First-principles data

LAK predicts that CoAg (P63/mmc) (remark: doubtful: it includes the strain energy of another functional's geometry) has a formation enthalpy of 0.50 eV atom⁻¹.
SevenNet-l3i5 (machine-learned potential) predicts that Ge2InGaTe5 (P3m1) (remark: doubtful: it includes the strain energy of another functional's geometry) has a formation enthalpy of -0.16 eV atom⁻¹.